Calculated properties

With GGA-PBEsol, we obtain for Mg2PtRhCu4 in I4/mmm a polycrystalline longitudinal sound velocity of 4.996 km s⁻¹, a polycrystalline transverse sound velocity of 2.646 km s⁻¹ and a θ$_D$^el of 372.1 K.

Calculations on LuBa$_2$AsO$_6$ in Fm$\bar{3}$m, No. 225 with MACE-MPA-0 (machine-learned potential) yield a polycrystalline longitudinal sound velocity of 5.942 km s⁻¹, a polycrystalline transverse sound velocity of 3.539 km s⁻¹ and a θ$_D$^el of 486.5 K.

With GGA-PBEsol, we obtain for Hf6Al3C2N in C2/m a polycrystalline longitudinal sound velocity of 5.011 km s⁻¹, a polycrystalline transverse sound velocity of 2.891 km s⁻¹ and a θ$_D$^el of 379.6 K.

Calculations on Be3Mg2CdSe6 in C2 with GGA-PBEsol yield a polycrystalline longitudinal sound velocity of 4.749 km s⁻¹, a polycrystalline transverse sound velocity of 2.470 km s⁻¹ and a θ$_D$^el of 296.3 K.

Calculations on In$_3$GaBAs$_5$ in Cm, No. 8 with MACE-MPA-0 (machine-learned potential) yield a polycrystalline longitudinal sound velocity of 4.145 km s⁻¹, a polycrystalline transverse sound velocity of 2.120 km s⁻¹ and a θ$_D$^el of 241.7 K.

Calculations on VSeTe in C2/m, No. 12 with GGA-PBEsol yield a polycrystalline longitudinal sound velocity of 2.892 km s⁻¹, a polycrystalline transverse sound velocity of 1.693 km s⁻¹ and a θ$_D$^el of 198.8 K.

With DFT-LDA, we obtain for GaAlSb2 in Pmm2 a polycrystalline longitudinal sound velocity of 4.447 km s⁻¹, a polycrystalline transverse sound velocity of 2.518 km s⁻¹ and a θ$_D$^el of 274.5 K.

Calculations on SiCN$_2$ in Pmn2$_1$, No. 31 with GGA-PBEsol yield a polycrystalline longitudinal sound velocity of 11.10 km s⁻¹, a polycrystalline transverse sound velocity of 6.650 km s⁻¹ and a θ$_D$^el of 1056 K.

With GGA-PBEsol, we obtain for PdSe$_2$ in Pa$\bar{3}$, No. 205 a polycrystalline longitudinal sound velocity of 4.170 km s⁻¹, a polycrystalline transverse sound velocity of 1.805 km s⁻¹ and a θ$_D$^el of 225.9 K.

Calculations on ZnMgSi$_2$Sb$_2$P$_2$ in C2, No. 5 with GGA-PBEsol yield a polycrystalline longitudinal sound velocity of 5.098 km s⁻¹, a polycrystalline transverse sound velocity of 2.778 km s⁻¹ and a θ$_D$^el of 321.5 K.

With PET-MAD-S 1.6+D3(BJ) (machine-learned potential), we obtain for CsRbKP in F-43m a polycrystalline longitudinal sound velocity of 2.524 km s⁻¹, a polycrystalline transverse sound velocity of 0.827 km s⁻¹ and a θ$_D$^el of 86.27 K.

Calculations on GaAlPSb in Cc, No. 9 with PET-OMAD-S+D3(BJ) (machine-learned potential) yield a polycrystalline longitudinal sound velocity of 5.124 km s⁻¹, a polycrystalline transverse sound velocity of 2.844 km s⁻¹ and a θ$_D$^el of 330.1 K.

Calculations on PdPt3Ag2Ga2 in I4mm with GGA-PBEsol yield a polycrystalline longitudinal sound velocity of 4.239 km s⁻¹, a polycrystalline transverse sound velocity of 2.009 km s⁻¹ and a θ$_D$^el of 272.8 K.

With GGA-PBEsol, we obtain for MnSTe in F$\bar{4}$3m, No. 216 a polycrystalline longitudinal sound velocity of 4.380 km s⁻¹, a polycrystalline transverse sound velocity of 2.449 km s⁻¹ and a θ$_D$^el of 307.4 K.

With GGA-PBEsol, we obtain for SnInZn$_4$Zr$_6$ in I4/mmm, No. 139 a polycrystalline longitudinal sound velocity of 4.794 km s⁻¹, a polycrystalline transverse sound velocity of 2.540 km s⁻¹ and a θ$_D$^el of 317.1 K.

With MACE-MPA-0 (machine-learned potential), we obtain for BiGaNb$_6$ in Pm$\bar{3}$, No. 200 a polycrystalline longitudinal sound velocity of 5.351 km s⁻¹, a polycrystalline transverse sound velocity of 3.057 km s⁻¹ and a θ$_D$^el of 382.1 K.

With MACE-MPA-0 (machine-learned potential), we obtain for GaAlInAs$_2$Sb in Cm, No. 8 a polycrystalline longitudinal sound velocity of 4.117 km s⁻¹, a polycrystalline transverse sound velocity of 2.196 km s⁻¹ and a θ$_D$^el of 241.6 K.

With PET-OMAD-S (machine-learned potential), we obtain for RuSi in R$\bar{3}$m, No. 166 a polycrystalline longitudinal sound velocity of 6.783 km s⁻¹, a polycrystalline transverse sound velocity of 3.610 km s⁻¹ and a θ$_D$^el of 520.1 K.

Calculations on AlNiMoNb in F$\bar{4}$3m, No. 216 with PET-OMat-S (machine-learned potential) yield a polycrystalline longitudinal sound velocity of 5.792 km s⁻¹, a polycrystalline transverse sound velocity of 2.809 km s⁻¹ and a θ$_D$^el of 381.1 K.

Calculations on Zn$_3$CdO$_4$ in P$\bar{4}$3m, No. 215 with PET-OMAD-S (machine-learned potential) yield a polycrystalline longitudinal sound velocity of 5.372 km s⁻¹, a polycrystalline transverse sound velocity of 2.308 km s⁻¹ and a θ$_D$^el of 332.2 K.

With GGA-PBEsol, we obtain for Ru$_4$CaSrP$_4$ in Cmmm, No. 65 a polycrystalline longitudinal sound velocity of 5.410 km s⁻¹, a polycrystalline transverse sound velocity of 3.372 km s⁻¹ and a θ$_D$^el of 434.4 K.

Calculations on Sc5Cr in Cmmm with GGA-PBEsol (remark: not the ground state) yield a polycrystalline longitudinal sound velocity of 5.485 km s⁻¹, a polycrystalline transverse sound velocity of 3.074 km s⁻¹ and a θ$_D$^el of 366.1 K.

With WC, we obtain for Be2SeS in Cmmm a polycrystalline longitudinal sound velocity of 6.361 km s⁻¹, a polycrystalline transverse sound velocity of 3.470 km s⁻¹ and a θ$_D$^el of 454.4 K.

Calculations on Ga$_2$PN in Cm, No. 8 with PET-OMAD-S (machine-learned potential) yield a polycrystalline longitudinal sound velocity of 6.199 km s⁻¹, a polycrystalline transverse sound velocity of 3.472 km s⁻¹ and a θ$_D$^el of 462.9 K.

Calculations on Ba3CuAg2O6 in C2/m with GGA-PBEsol yield a polycrystalline longitudinal sound velocity of 4.962 km s⁻¹, a polycrystalline transverse sound velocity of 2.744 km s⁻¹ and a θ$_D$^el of 363.1 K.

With SevenNet-0 (machine-learned potential), we obtain for IrNbMoTi in F$\bar{4}$3m, No. 216 a polycrystalline longitudinal sound velocity of 4.958 km s⁻¹, a polycrystalline transverse sound velocity of 1.627 km s⁻¹ and a θ$_D$^el of 219.4 K.

With GGA-PBEsol, we obtain for Ga$_2$Cu$_2$TeS$_3$ in C2, No. 5 a polycrystalline longitudinal sound velocity of 4.925 km s⁻¹, a polycrystalline transverse sound velocity of 2.593 km s⁻¹ and a θ$_D$^el of 317.2 K.

Calculations on Ga$_2$ZnSe$_2$S$_2$ in C2, No. 5 with HISS+SOC yield a polycrystalline longitudinal sound velocity of 4.521 km s⁻¹, a polycrystalline transverse sound velocity of 2.619 km s⁻¹ and a θ$_D$^el of 307.9 K.

With PET-OMAD-S (machine-learned potential), we obtain for ZrCu2In in Fm-3m (at 4 GPa) a polycrystalline longitudinal sound velocity of 4.830 km s⁻¹, a polycrystalline transverse sound velocity of 2.429 km s⁻¹ and a θ$_D$^el of 325.5 K.

With GGA-PBEsol, we obtain for RhMo$_2$NbTa$_2$ in I4/mmm, No. 139 a polycrystalline longitudinal sound velocity of 5.186 km s⁻¹, a polycrystalline transverse sound velocity of 2.446 km s⁻¹ and a θ$_D$^el of 324.4 K.

Calculations on AlGaInAs$_3$ in Cm, No. 8 with r²SCAN yield a polycrystalline longitudinal sound velocity of 4.968 km s⁻¹, a polycrystalline transverse sound velocity of 2.840 km s⁻¹ and a θ$_D$^el of 323.2 K.

With GGA-PBEsol, we obtain for W2IrRh5 in Amm2 a polycrystalline longitudinal sound velocity of 5.891 km s⁻¹, a polycrystalline transverse sound velocity of 3.235 km s⁻¹ and a θ$_D$^el of 446.2 K.